[r2SCAN] intermetallic Hf₃Fe₂Ni (No. 123), neutral Ni on the Fe site, periodic cell with 24 atoms: average DOS within approximately ±0.4 eV of the Fermi level = 0.720 states/eV per atom
[HSE06] Ta6W5Al (Immm): average DOS within approximately ±0.4 eV of the Fermi level = 0.581 states/eV per atom
[mBEEF] Ba2MgPtO6 (Fm-3m), Sn substituting for Mg, 1 in 4: average DOS within approximately ±0.4 eV of the Fermi level = 0.597 states/eV per atom
[HSE06] intermetallic TiPt₇ (No. 12): average DOS within approximately ±0.4 eV of the Fermi level = 0.605 states/eV per atom
[HISS] RhAgTe₄ (rhodium silver telluride) (No. 10): average DOS within approximately ±0.4 eV of the Fermi level = 0.238 states/eV per atom
[HSEsol] Hf₅Nb₃CN₇ (No. 6): average DOS within approximately ±0.4 eV of the Fermi level = 0.318 states/eV per atom
[LAK] A15 Ta₃Sn: average DOS within approximately ±0.4 eV of the Fermi level = 0.923 states/eV per atom
[r2SCAN] intermetallic Ti₃Ir₂NiGa₃ (No. 189): average DOS within approximately ±0.4 eV of the Fermi level = 0.355 states/eV per atom, VRH shear modulus G = 96.36 GPa, polycrystalline Young's modulus (Hill) = 247.0 GPa, elastic stiffness constant C11 = 326.9 GPa, elastic stiffness constant C12 = 143.4 GPa, elastic stiffness constant C13 = 121.3 GPa
[r2SCAN] MgAg₂TeSe₄ (No. 74), neutral Se on the Ag site (site 1 of 2), periodic cell with 32 atoms (remark: doubtful): average DOS within approximately ±0.4 eV of the Fermi level = 0.243 states/eV per atom
[r2SCAN] γ′-Ni3Al (Pm-3m), Rh substituting for Al, 1 in 8: average DOS within approximately ±0.4 eV of the Fermi level = 0.682 states/eV per atom, spin polarization P close to the Fermi level = -52.50 %, net spin magnetic moment per cell = 10.79 μB, max. atomic spin moment m_s = 1.186 μB
[r2SCAN+SOC] intermetallic Au₅Cu₃Sn₈ (No. 156): average DOS within approximately ±0.4 eV of the Fermi level = 0.328 states/eV per atom
[MS1] intermetallic MgSc₂Ru₄Al (No. 123): average DOS within approximately ±0.4 eV of the Fermi level = 0.952 states/eV per atom
[HISS] intermetallic Mg₃ZrAu₂ (No. 26), neutral Zr on the Mg site (next to 5 Au, 4 Mg and 4 Zr), periodic cell with 24 atoms: average DOS within approximately ±0.4 eV of the Fermi level = 0.435 states/eV per atom
[v2-sregTM] WMo9Ge4Si2 (P1): average DOS within approximately ±0.4 eV of the Fermi level = 0.639 states/eV per atom
[r2SCAN+SOC] Ti₂WNb₂C₅ (titanium tungsten niobium carbide) (No. 160), neutral Ti vacancy defect (site 2 of 2), periodic cell with 40 atoms: average DOS within approximately ±0.4 eV of the Fermi level = 0.288 states/eV per atom
[r2SCAN+rVV10] La8As3PSe4 (R-3m), Br substituting for Se (site 1 of 2), 1 in 8: average DOS within approximately ±0.4 eV of the Fermi level = 0.438 states/eV per atom